DFT results

orthorhombic Ag1 Fr1 Pa1 Se3 (#63)
functional: r²SCAN+rVV10
francium electric field gradient (V<sub>zz</sub>): 15.4 ×10²¹ V/m²
EFG asymmetry parameter η at the Fr site: 0.20
silver electric field gradient (V<sub>zz</sub>): -2.71 ×10²¹ V/m²
EFG asymmetry parameter η at the Ag site: 0.54

lambda-manganese dioxide
functional: HSE06
theoretical electronic band gap: 3.12 eV
experimental value: MnO2 (β): band gap 0.26 eV (thermal gap from intrinsic conduction, intrinsic conductivity vs temperature)

tetragonal F6 Pd1 Tl2 Zn1 (#123)
functional: r2SCAN
mean atoms-in-molecules (AIM) basin volume for Tl: 25.4 Å³
mean atoms-in-molecules (AIM) basin volume for Zn: 8.7 Å³
mean atoms-in-molecules (AIM) basin volume for Pd: 13.7 Å³
mean atoms-in-molecules (AIM) basin volume for F: 12.8 Å³

tetragonal As2 Bi1 Zr5 (#140)
functional: r2SCAN
interband ε<sub>2</sub> at 3 eV: 11
interband ε<sub>2</sub> at 5 eV: 11

orthorhombic Al4 La3 (#71)
functional: r2SCAN
interband ε<sub>2</sub> at 3 eV: 8.8
interband ε<sub>2</sub> at 5 eV: 9.1

triclinic C<sub>22</sub>H<sub>12</sub>MnO<sub>8</sub> (#2)
functional: r²SCAN+rVV10 shifted to the HSE06 gap
static index of refraction (electronic only): 1.85
optical dielectric constant: 3.42
real part of the complex refractive index at 589 nm: 1.91
birefringence in the long-wavelength limit: 0.469
birefringence value (Δn) at λ = 589 nm: 0.552
Abbe number (ν<sub>d</sub>): 18

Mg4IrPtSn2 (P-6m2)
functional: r2SCAN
lightness in the CIE L*a*b* color space: 74
a* (CIELAB colour): 3
b* value: 3
CIELAB chroma C*: 4

tetragonal Ga2 Y1 Zn6 (#123)
functional: r2SCAN
ω<sub>p</sub>: 5.79 eV
RMS Fermi velocity: 10.0 ×10⁵ m/s
product of resistivity and mean free path: 15.4 ×10⁻¹⁶ Ω m²
minimum unscreened plasma frequency: 5.77 eV
largest intraband plasma frequency: 5.84 eV
ρλ product along the best axis: 14.7 ×10⁻¹⁶ Ω m²

orthorhombic Cu1 Mg3 Zn2 (#63)
functional: r2SCAN
magnitude of the Zn quadrupole coupling constant: 12.0 MHz
highest-frequency Zn NQR line: 3.59 MHz

cubic Hf1 Ru2 Si1 (#225), 99Ru Mössbauer spectrum
functional: r2SCAN
ruthenium isomer shift referenced to metallic ruthenium: -0.47 mm/s
eQV_zz(Ru): 0.00 mm/s

orthorhombic Mg6 Pt1 (#63)
functional: r2SCAN
theoretical band gap including spin-orbit coupling: 0.00 eV

rhombohedral Ba3 Gd1 S6 Ti1 (#167)
functional: r²SCAN+rVV10
effective mass of electrons: 2.70 m_0

tetragonal Ba2 La1 Nb5 O15 (#127)
functional: r2SCAN
Nb 4d orbital occupancy per atom: 2.6
occupied Nb 4d band center relative to the Fermi level: -6.43 eV
O 2p orbital occupancy per atom: 4.9
occupied O 2p band center relative to the Fermi level: -5.56 eV

Sr2Sn3 (P4/mbm)
functional: r2SCAN
interband ε<sub>2</sub> at 3 eV: 13
interband ε<sub>2</sub> at 5 eV: 5.5

tetragonal In1 Mg1 Pd14 (#123)
functional: r2SCAN
bulk modulus B<sub>0</sub>: 169 GPa

tetragonal Al5 Mn2 Nb1 (#139)
functional: r2SCAN
unscreened plasma energy of the conduction electrons: 3.01 eV
minimum unscreened plasma energy over polarizations: 2.71 eV
lowest-energy plasmon: 17.68 eV
solar absorptance of an opaque sample: 45 %
visible light transmission (VLT) through a 10 nm film: 21 %
bandwidth of hyperbolic dispersion: 0.00 eV

monoclinic Np2 Rb3 Se6 U1 (#12)
functional: r²SCAN+rVV10
Rb 4p orbital occupancy per atom: 6.0
occupied Rb 4p band center relative to the valence band maximum: -12.26 eV
U 6d orbital occupancy per atom: 2.0
U 5f orbital occupancy per atom: 3.1
occupied U 5f band center relative to the valence band maximum: -0.46 eV
Np 6d orbital occupancy per atom: 1.9

cubic Al1 Au1 V6 (#200)
functional: r2SCAN
lightness in the CIE L*a*b* color space: 82
a* (CIELAB colour): -1
b* value: 2
CIELAB chroma C*: 2

orthorhombic Ga1 Ni2 Sc2 (#65)
functional: r2SCAN
ω<sub>p</sub>: 4.72 eV
RMS Fermi velocity: 4.96 ×10⁵ m/s
product of resistivity and mean free path: 11.6 ×10⁻¹⁶ Ω m²
minimum unscreened plasma frequency: 2.79 eV
largest intraband plasma frequency: 5.60 eV
ρλ product along the best axis: 8.23 ×10⁻¹⁶ Ω m²

monoclinic As1 Be2 P3 Si2 (#5)
functional: r²SCAN shifted to the HSE06 gap
RI at 589 nm (39° from the c axis): 3.16
index of refraction for b-polarized light (589 nm): 3.17
principal refractive index at 589 nm (12° from a): 3.19

Ta2Ga5 (P4/mbm)
functional: r2SCAN
avg. Bader charge (Ta): 0.72 e
avg. Bader charge (Ga): -0.29 e

cubic K3 Sb1 Te3 (#198)
functional: r²SCAN+rVV10
mean atoms-in-molecules (AIM) basin volume for K: 23.1 Å³
mean atoms-in-molecules (AIM) basin volume for Sb: 36.4 Å³
mean atoms-in-molecules (AIM) basin volume for Te: 55.9 Å³

orthorhombic Sc2 Te4 Y1 (#63)
functional: r²SCAN+rVV10
ω<sub>p</sub>: 1.91 eV
RMS Fermi velocity: 2.64 ×10⁵ m/s
product of resistivity and mean free path: 44.0 ×10⁻¹⁶ Ω m²
minimum unscreened plasma frequency: 1.24 eV
largest intraband plasma frequency: 2.69 eV
ρλ product along the best axis: 24.5 ×10⁻¹⁶ Ω m²

trigonal Bi4 Sn1 Te7 (#164)
functional: r²SCAN+rVV10
B/G: 1.60
longitudinal sound velocity: 2.79 km s⁻¹
transverse sound velocity: 1.63 km s⁻¹
average speed of sound: 1.81 km s⁻¹
Debye temperature (Θ<sub>D</sub>): 165 K
minimum lattice thermal conductivity: 0.32 W/m·K